DFT results

[MACE-MPA-0 (machine-learned potential)] InAl2CNO [R-3m]: shear modulus (Hill average) = 79.35 GPa, Young's modulus (Hill average) = 206.6 GPa, elastic constant C11 = 317.6 GPa, elastic constant C12 = 131.5 GPa, elastic constant C13 = 101.2 GPa, elastic constant C33 = 271.4 GPa
[DFT-r2SCAN] W4GeSi7 [P4mm]: lattice constant a = 4.563 Å, lattice constant c = 7.849 Å, density = 10.21 g/cm³, mean distance to the nearest neighbour = 2.586 Å